DFT-r2SCAN gives Sr4Ir6O19 [I23] an electric field gradient Vzz at Sr of -2.04 ×10²¹ V/m², an EFG asymmetry (Sr) of 0.00, a Sr quadrupolar coupling magnitude of 15.1 MHz and a highest zero-field quadrupole resonance frequency of the Sr nuclei of 2.51 MHz.